{"formula": "Al2Nb2Ti3", "sg": "R-3m, no. 166", "case": "neutral antisite Nb on the Ti sublattice (Nb_{Ti}) (next to 6 Al, 2 Nb and 6 Ti), 28-atom simulation cell", "xc": "OFR2", "mean density of states in a window of roughly ±0.4 eV centred on EF [states/eV per atom]": 1.030}
{"formula": "Sb3Te2Se2", "sg": "C2/m", "case": "(001) surface, 14.3 Å film", "xc": "DFT (r2SCAN)", "mean density of states in a window of roughly ±0.2 eV centred on EF [states/eV per atom]": 0.298}
{"formula": "Cd4FeOTe4", "sg": "I-4", "xc": "hybrid DFT (HSE06)", "largest atomic spin magnetic moment [μB]": 3.506}
{"formula": "ordered Zr0.5Ti0.5Se2", "sg": "C2/m, no. 12", "case": "nanosheet, layer count 2", "xc": "DFT (r2SCAN)", "VBM depth below vacuum [eV]": 5.61}
{"formula": "CIn5N4", "sg": "I4/m, no. 87", "xc": "DFT (LDA)", "mean density of states in a window of roughly ±0.4 eV centred on EF [states/eV per atom]": 0.387}
{"formula": "FrNa2P (1 0 0) surface", "sg": "Pmmn, no. 59", "case": "thickness t = 5.0 Å", "xc": "DFT (r2SCAN)", "average distance from each atom to its closest neighbor [Å]": 2.947, "slab thickness between the outermost nuclei [Å]": 2.770, "shortest interatomic distance d_min [Å]": 2.773}
{"formula": "AuNiTaTi (1 1 0) surface", "sg": "P4mm, no. 99", "case": "thickness t = 9.0 Å", "xc": "hybrid DFT (HSE06)", "remark": "doubtful: it includes the strain energy of another functional's geometry", "surface energy [J/m2]": 2.17}
{"formula": "Cs2HgSnTe4", "sg": "I-42m, no. 121", "xc": "DD-r2SCANH", "calculated maximum bandgap in the neighbourhood of the Fermi energy [eV]": 1.815, "calculated energy separation between the highest filled and lowest empty states [eV]": 1.815}
{"formula": "Nb8SnAu3C4", "sg": "Imm2", "xc": "hybrid DFT (HSE06)", "formation energy from the elements [eV atom⁻¹]": -0.56}
{"formula": "MoNbSe8Ta2", "sg": "P-6m2, no. 187", "case": "neutral antisite Mo on the Ta sublattice (Mo_{Ta}), vs. pure elements, 36 atoms/cell", "xc": "rVV10", "defect formation energy [eV]": 0.45}
{"formula": "Al4InSr2Zn3", "sg": "P-4m2, no. 115", "case": "neutral Zn monovacancy (V_{Zn}) (4-fold site), 30-atom simulation cell", "xc": "BEEF-vdW", "mean density of states in a window of roughly ±0.4 eV centred on EF [states/eV per atom]": 0.365}
{"formula": "Ca2Zn7Ga", "sg": "P-4m2", "case": "neutral Zn vacancy (site 1 of 5), 30-atom cell", "xc": "DFT (r2SCAN)", "mean density of states in a window of roughly ±0.4 eV centred on EF [states/eV per atom]": 0.401}
{"formula": "K3DyV2O8", "sg": "P-3m1", "case": "P substituting for O (2-fold site), 12.5% P", "xc": "DFT-PBEsol", "remark": "not the ground state", "total magnetic moment per cell [μB]": 6, "largest atomic spin magnetic moment [μB]": 4.918}
{"formula": "AlPd3Sc2", "sg": "P-3m1, no. 164", "case": "Cd atom occupying an Al lattice site (Cd_{Al}), sublattice concentration 1/8", "xc": "HSE12s", "mean density of states in a window of roughly ±0.4 eV centred on EF [states/eV per atom]": 0.439}
{"formula": "AgGa2NaS4", "sg": "I-4, no. 82", "case": "neutral Ga monovacancy (V_{Ga}) (site 1 of 2), vs. pure elements, 32 atoms/cell", "xc": "SevenNet-0 (machine-learned potential)", "defect formation energy [eV]": 4.34}
{"formula": "wurtzite-stannite Ag2HgS4Sn", "lab value": "band gap = 1.32 eV (wurtzite-stannite)", "xc": "r2SCANh", "calculated maximum bandgap in the neighbourhood of the Fermi energy [eV]": 0.962, "calculated energy separation between the highest filled and lowest empty states [eV]": 0.962}
{"formula": "MoO6V2 (1 0 0) surface", "sg": "P42/mnm, no. 136", "case": "thickness t = 9.3 Å", "xc": "hybrid DFT (HSE06)", "remark": "doubtful", "calculated energy gap [eV]": 0.66}
{"formula": "F3InTl", "sg": "I4/mmm, no. 139", "xc": "DFT (r2SCAN)", "formation energy from the elements [eV atom⁻¹]": -2.32}
{"formula": "Cu4Ni4Pd (1 0 0) surface", "sg": "I4/mmm, no. 139", "case": "thickness t = 7.6 Å", "xc": "MS-B86bl", "calculated energy gap [eV]": 0.00}
{"formula": "AlCuPdZn", "sg": "P4mm, no. 99", "case": "neutral antisite Al on the Pd sublattice (Al_{Pd}), 32-atom simulation cell", "xc": "HISS", "mean density of states in a window of roughly ±0.4 eV centred on EF [states/eV per atom]": 0.215}
{"formula": "Th3P4-type Hf3N4", "case": "Pd atom occupying a Hf lattice site (Pd_{Hf}), sublattice concentration 1/12", "xc": "r2SCAN+rVV10", "substitutional energy [eV]": 8.30}
{"formula": "Ba5S6Sn", "sg": "C2/m, no. 12", "case": "neutral interstitial Ba (Ba_{i}), vs. pure elements, 36 atoms/cell", "xc": "SCAN+rVV10", "remark": "doubtful: it includes the strain energy of another functional's geometry", "defect formation energy [eV]": -0.68}
{"formula": "Al2BiFeO6", "sg": "R3, no. 146", "case": "neutral O monovacancy (V_{O}) (4-fold site), 40-atom simulation cell", "xc": "TASK", "remark": "not the ground state", "total magnetic moment per cell [μB]": 18, "largest atomic spin magnetic moment [μB]": 4.103}
{"formula": "Al3Ni2Pt", "sg": "Pmmm, no. 47", "case": "Si atom occupying an Al lattice site (Si_{Al}) (next to 6 Al, 6 Ni and 2 Pt), sublattice concentration 1/12", "xc": "DFT (r2SCAN)", "substitutional energy [eV]": 0.76}
{"formula": "Mo2Ru5W", "sg": "Fmm2, no. 42", "case": "neutral antisite Mo on the W sublattice (Mo_{W}), 32-atom simulation cell", "xc": "DFT (r2SCAN)", "avg. 1NN radial relaxation around the defect (+ outward, − inward) [Å]": 0.000, "maximum change in position of a host atom [Å]": 0.008}
{"formula": "Ir5Pt (1 1 0) surface", "sg": "P4/mmm, no. 123", "case": "thickness t = 7.7 Å", "xc": "N12", "E_vac − EF [eV]": 5.27}
{"formula": "AlTaTiW", "sg": "F-43m, no. 216", "xc": "EAM (force field)", "remark": "without LO-TO splitting", "ω_max(Γ) [cm^-1]": 270}
{"formula": "SbSc2Te", "sg": "R3m, no. 160", "case": "neutral antisite Sc on the Te sublattice (Sc_{Te}), 28-atom simulation cell", "xc": "DFT (r2SCAN)", "avg. 1NN radial relaxation around the defect (+ outward, − inward) [Å]": 0.188, "maximum change in position of a host atom [Å]": 0.387}
{"formula": "NaSrRu2O6", "sg": "Pmc21", "case": "neutral Sr vacancy, 40-atom cell", "xc": "HSE12", "remark": "doubtful", "total magnetic moment per cell [μB]": 22}
{"formula": "O4OsRb2 (1 0 1) surface", "sg": "I-42m, no. 121", "case": "thickness t = 10.2 Å", "xc": "DFT (r2SCAN)", "VBM depth below vacuum [eV]": 4.57}
{"formula": "CuIn3La3Pd2 (10-10) surface", "sg": "P-62m, no. 189", "case": "thickness t = 13.2 Å", "xc": "DFT (r2SCAN)", "surface energy [J/m2]": 1.14}
{"formula": "Al3Ge2La3Rh", "sg": "P31m, no. 157", "xc": "DFT-PBEsol", "mean density of states in a window of roughly ±0.4 eV centred on EF [states/eV per atom]": 0.452}